Calculated properties

Ta3Os (Pm-3n, No. 223) (-0.75% strain applied along the [110] axis) was studied in HSE06, where its calculated band gap E_g equals 0.00 eV. Within r²SCAN+rVV10, CoNiCl6 (P-31m, No. 162) is found to have a magnetic moment per atom of 0.12 μ_B/atom. Within r²SCAN+D4, C3H6N8 (P-1, No. 2) ((001) in-plane biaxial strain of -1%) is found to have a strain energy per atom of 0.227 meV per atom and an average in-plane stress (tensile positive) of -0.455 GPa. Within HSE06+D3(BJ), SnZr2Se3Te2S (Cm, No. 8) (remark: doubtful: it includes the strain energy of another functional's geometry) is found to have a formation enthalpy of -1.01 eV atom⁻¹. Zr2InN (P63/mmc, No. 194) (+0.5% strain applied along the [0001] axis) was studied in r²SCAN+SOC, where its average volume per atom equals 17.5 Å^3/atom. CsAgC2 (P42/mmc, No. 131) was studied in LDA (remark: doubtful: it relaxed to a cell whose proportions differ from the given one's by over 8%), where its CBM effective mass equals 0.38 mₑ. CaIn2SiO6 (Cc) was studied in r²SCAN0, where its calculated smallest direct gap equals 4.858 eV. Sc2MnCuC (P4/mmm, No. 123) was studied in PBEsol (remark: not the ground state), where its Young's modulus (Voigt–Reuss–Hill average) equals 172.0 GPa, its elastic stiffness constant C11 equals 267.8 GPa, its elastic stiffness constant C12 equals 26.36 GPa, its elastic stiffness constant C13 equals 43.88 GPa, its elastic stiffness constant C33 equals 242.3 GPa and its elastic stiffness constant C44 equals 50.90 GPa. Cs3NbO4 (I-42m, No. 121) (same cell size and shape as Rb3NbO4) was studied in DD-r²SCANH, where its calculated smallest direct gap equals 6.636 eV. Al5Sb3Se3 (Pmm2, No. 25) (+0.8% strain applied along the [010] axis) was studied in HSE06, where its lattice constant a equals 4.160 Å, its b-axis lattice constant equals 12.55 Å, its cell parameter along the c axis equals 6.013 Å, its mass per unit volume equals 3.898 g/cm3, its average nearest-neighbor distance equals 2.472 Å and its shortest Se–X distance (X in the first shell) equals 2.323 Å. AgNi4Sn (F-43m, No. 216) was studied in r2SCAN, where its density of states within about 0.2 eV of the Fermi energy equals 1.023 states/eV per atom, its VRH shear modulus G equals 41.70 GPa, its Young's modulus (Voigt–Reuss–Hill average) equals 115.2 GPa, its elastic stiffness constant C11 equals 209.3 GPa, its elastic stiffness constant C12 equals 139.5 GPa and its elastic stiffness constant C44 equals 46.93 GPa. Within PBEsol, rhombohedral LaAlO3 (+2% biaxial strain in (10-10), no Poisson relaxation) is found to have a strain energy per atom of 10.76 meV per atom and an average in-plane stress (tensile positive) of 8.042 GPa.